H adsorbed on clean Au(100), coverage 17.8 nm⁻² (surface unit cell of 1.34 nm²) was studied in r2SCAN+rVV10 (remark: a rebuilt layer, which a real surface needn't reach; from a provisional projection), where its bond-averaged H-Au ICOHP for added H atoms with Au coordination number 2 equals -2.07 eV and its avg. H-Au bond order from ICOBI, added H on 2 Au equals 0.27.